Simulation summary

According to HSE06 hybrid DFT, an Al monovacancy (VAl) in α-aluminum(III) oxide (charge -2, spin 1/2, about C1 symmetry, nucleus: Al with 6 O at 1.84 to 1.99 Å, 1.99 Å from the atom with the most spin) has a ²⁷Al quadrupolar coupling constant of 4.62 MHz, a η of 0.57, a Voronoi spin population of the atom of -0.006 electrons, a s-projected spin magnetization within the atom's PAW sphere of -0.001 electrons, a PAW-sphere p spin population of the atom of -0.003 electrons and a d-projected spin magnetization within the atom's PAW sphere of -0.002 electrons.